* ferroelectric orthorhombic HfO2, V_O–Sr_Hf pair, charge +1, spin 1/2, on the O site with 3 Hf at a mean 2.10 Å, about C1 symmetry, nucleus: Hf with 8 O at 2.05 to 2.81 Å, 2.81 Å from the atom with the most spin: hybrid DFT (HSE06) (remark: this charge is never the stable one; the electron may be partly the host's own; the isotropic part lacks core polarization) ¹⁷⁷Hf isotropic hyperfine parameter a_iso -8.88 MHz, ¹⁷⁷Hf anisotropic hyperfine parameter b (A∥ = a + 2b) -0.38 MHz